Within r2SCAN-D4/SMD//B3LYP-D4, the wet-etch step in which HCl(aq) cleaves the Ga-O bond of Ga(OH)2(H2O)-OSn(OH)3 (a cluster standing in for IGZO, ITO or another oxide of In, Ga, Zn or Sn) (3 further explicit waters, etchant at 1 mol/L, its parts already together, a path on which the metal first binds the new group) (remark: this method missed its lab check; the vibrations don't confirm a saddle; includes the metal's uptake of water; the metal may hold too few waters; forms with a further bridge, which can be much lower, were left out) is found to have a ΔG_TS2 relative to the free reactants (Ga-O breaking, T = 25 °C) of -86.7 kJ mol⁻¹.